| compound | space group | theory | K_0 [GPa] |
|---|---|---|---|
| cubic SnSiO4 | F-43m | r²SCAN | 117 |
| cubic TaBiBa2O6 | Fm-3m | GGA-PBE | 127 |
| trigonal AlB2N2P | P3m1 | GGA-PBE | 204 |
| cubic Zr2LaBaO6 | Fm-3m | SevenNet-0 (machine-learned potential) | 146 |